{"compound": "hydroxylated wurtzite ZnO(0001) (5.6 bridging OH/nm²)", "system": "C atom (in C2H6GaO; bonded to 3 H and C) of the adsorbed product of the step O-GaEt2* + H2O → O-GaEt(OH)* + C2H6 (earlier: GaEt3 binds at O-H and loses Et as C2H6), adsorption density 0.92 nm⁻²", "method": "HSE06 ΔSCF on r²SCAN+rVV10 geometries", "remark": "its lab check passed, but had no case like this; the slab has an unscreened polarization field; the slab's own field lowers the top's lines by roughly 0.2 eV against the substrate's; the product may have lower forms", "binding energy E_b of the carbon 1s level with respect to the vacuum level of the surface without adsorbates (calibrated to one measured line) [eV]": 288.56}
{"compound": "amorphous mixed oxide of indium, gallium and zinc in the atomic proportions 2:1:1", "system": "O atom (bonded to 2 In, 1 Ga and 1 Zn at 1.83 to 2.31 Å), pristine, quenched model 3", "method": "r²SCAN with semicore states", "remark": "such values missed their lab check; a learned potential made the glass", "C_Q(¹⁷O) [MHz]": 3.06}
{"compound": "N vacancy near the interface of Al0.25Ga0.75N strained in-plane to the GaN(0001) lattice", "system": "4.1 Å into the Al0.25Ga0.75N from interface 2, the N face, (000-1), of GaN against Al0.25Ga0.75N, at a site bonded to 1 Al + 3 Ga", "method": "HISS", "remark": "one site in one model; a metastable level in HSE06; the same calculation in HSE06 missed its lab check", "E(+3/+2) − E_V, with E_V of GaN [eV]": 0.86, "E(+2/+1) − E_V, with E_V of GaN [eV]": 0.81}
{"compound": "adsorbed AlCl2F on Al/Rh-terminated RhAl(110)", "method": "RPBE//rev-vdW-DF2", "remark": "the same calculation in rev-vdW-DF2 missed its lab check on binding energies; some starts fell apart, so it may be short-lived", "harmonic Gibbs free energy of adsorption at 10 Pa and 200 °C [eV]": 0.17, "harmonic Gibbs free energy of adsorption at 10 Pa and 300 °C [eV]": 0.43, "harmonic Gibbs free energy of adsorption at 10 Pa and 400 °C [eV]": 0.69}
{"compound": "hexagonal LaRh3Si2 (lanthanum rhodium silicide)", "space_group": "P6/mmm, No. 191", "method": "LAK", "remark": "not checked against measurements; the lattice has imaginary phonons at 295 K in one or more functionals", "ballistic-limit conductance per cross-sectional area, current crossing the (0001) plane [×10¹⁵ S/m²]": 0.660, "ballistic-limit conductance per cross-sectional area, current crossing the (10-10) plane [×10¹⁵ S/m²]": 0.236, "ballistic-limit conductance per cross-sectional area, current crossing the (11-20) plane [×10¹⁵ S/m²]": 0.236, "ballistic-limit conductance per cross-sectional area, current crossing the (10-11) plane [×10¹⁵ S/m²]": 0.559, "mean ballistic G/A, averaged over all planes [×10¹⁵ S/m²]": 0.415}
{"compound": "tetragonal tungsten disilicide (WSi2)", "space_group": "I4/mmm, No. 139", "system": "C11b phase, under uniaxial compressive stress along [110]", "method": "r²SCAN", "remark": "not checked against measurements; approximate; only a few wavevectors were tested", "ideal strength (true stress, limited by phonon instability) [GPa]": 90.0, "critical engineering compressive strain ε_c for the first lattice instability [%]": 14.1}
{"compound": "clean Ru(0001)", "system": "reaction RuO4 → RuO4* (between the inhibitors) at a full inhibitor layer of CF3COOH (bound by CF3COOH → C2O2F3* + ½ H2; 6.3 per nm²), less one molecule per cell,, A = 1.57 nm² per cell", "method": "optB88-vdW//r²SCAN+rVV10", "remark": "not checked against measurements; the inhibitors move aside, over an unknown barrier; the top may be a constrained point on the way into the layer", "apparent barrier (transition state vs. separated reactants) [eV]": 0.60, "barrier height measured from the adsorbed state [eV]": 0.92}
{"compound": "amorphous HfO2 with 6.7 OH per nm²", "system": "Sn atom (in C8H25N4Sn; bonded to 4 N, and to 2 O of the surface) of reacted Sn(NMe2)4 (turned into C8H25N4Sn (with H from the slab, on Hf and O)), coverage 0.84 per nm²", "method": "r²SCAN+rVV10", "remark": "one small patch, and a learned potential made the glass; other products may be lower", "shortest Sn–N bond length [Å]": 2.07, "longest Sn–N bond [Å]": 2.28, "distance from Sn to the nearest surface O atom [Å]": 2.15, "d_max(Sn–O_surf) [Å]": 2.17, "z coordinate relative to the highest non-hydrogen atom of the slab without adsorbate [Å]": 0.3}
{"compound": "0°-aligned heterobilayer with a WSe2 bottom layer, a MoSe2 top layer and the stacking sequence AbA BcB", "system": "registry given from bottom to top, anions as capital letters, strained to the same lattice parameter, out-of-plane external E-field D/ε0, upward taken as positive, nuclei clamped", "method": "rev-vdW-DF2", "remark": "not checked against measurements", "electronic contribution to the vertical polarizability per unit area over ε_0 (field derivative of the potential step) [Å]": 11.36}
{"compound": "amorphous mixed oxide of indium, gallium and zinc in the atomic proportions 1:3:2", "system": "Ga atom (bonded to 4 O at 1.86 to 1.90 Å), pristine, quenched model 2", "method": "HSE06 on r²SCAN geometries", "remark": "such values missed their lab check; a learned potential made the glass", "C_Q(⁷¹Ga) [MHz]": -17.6}
{"compound": "oxygen ingress at the (110) face of niobium", "system": "O at 1.6 at./nm², from its strongest binding site on the surface to its strongest within 2.15 Å below it", "method": "RPBE on rescaled rev-vdW-DF2 geometries", "overall energy barrier without zero-point correction [eV]": 1.88}
{"compound": "C", "space_group": "Fd-3m", "system": "As on C's site next to Mg on C's site, in its lowest form at each charge", "method": "HSE06", "charge-state -1 relaxation volume, Fermi level pinned to the valence band edge [Å^3]": 19.7, "relaxation volume ΔV_rel of the -1 charge state, Fermi energy at the conduction band edge [Å^3]": 18.8, "linear strain dependence of the formation energy under in-plane biaxial tension on (001), defect charge -1, Fermi level pinned at the valence band edge [meV/%]": -1017, "dE_f/dε for uniaxial stress ∥ [110] (ε > 0 in tension, q = -1, E_F = E_VBM, min. over orientations) [meV/%]": -608, "max ∂E_form/∂ε for [110] uniaxial stress, tension positive, maximum taken over orientations, charge state q = -1, ε_F = VBM [meV/%]": -399}
{"compound": "α-cristobalite SiO2(101) with single silanols (one OH per surface Si) at 4.9 per nm²", "system": "reaction O-SiMe2(NMe2)* + O3 → O-SiMe2(NMeCH2-OOOH)* (oxidant's insertion; following O-H* + SiMe2(NMe2)2 → O-SiMe2(NMe2)* + HNMe2; the grafted Si is bonded to one O of the surface), A = 1.63 nm² per surface cell", "method": "transition-state theory on RPBE//r²SCAN+rVV10", "remark": "not checked against measurements; a lower path may exist; one determinant describes ozone poorly", "log10 of the rate in s⁻¹ per unoccupied site for gas-phase reactant at 1 Torr crossing the barrier at 100 °C": 2.8, "log10 of the rate in s⁻¹ per unoccupied site for gas-phase reactant at 1 Torr crossing the barrier at 200 °C": 2.6, "log10 of the rate in s⁻¹ per unoccupied site for gas-phase reactant at 1 Torr crossing the barrier at 300 °C": 2.4, "log10 of the rate in s⁻¹ per unoccupied site for gas-phase reactant at 1 Torr crossing the barrier at 400 °C": 2.4}
{"compound": "rhombohedral-stacked MoS2 bilayer in the AbA BcB configuration", "system": "biaxial strain of -2%, stacking sequence read from the bottom up, capital letters denote anions", "method": "rev-vdW-DF2 with spin-orbit coupling", "remark": "not checked against measurements", "valence band splitting at the K point (top two bands) [meV]": 60, "interlayer electrostatic potential difference (top minus bottom, averaged over each layer's atoms) [mV]": -53.3}
{"compound": "the gas-phase dissociation InCl(NEtMe)⁺ (rearranged) → In(NEtMe)⁺ + Cl", "method": "ωB97M-V//ωB97X-D3(BJ)", "remark": "not checked against measurements; the ion is at best metastable", "dissociation energy D_0 [eV]": 2.26}
{"compound": "a free-standing (110) film of 8 cation layers cut from cubic (fluorite, Fm-3m) CeO2", "system": "at -2% biaxial strain, bare", "method": "HSE06 on r²SCAN+rVV10 geometries", "remark": "not checked against measurements", "E_surf (mean of both faces, relative to the equally strained crystal) [J/m²]": 1.2, "energy relative to the bulk cubic (fluorite, Fm-3m) phase without strain [meV per cation]": 374.5, "energy of the equally strained crystal that it was cut from relative to the bulk cubic (fluorite, Fm-3m) phase without strain [meV per cation]": 13.8, "size of the vacuum-level shift from one face to the other [eV]": 0.00}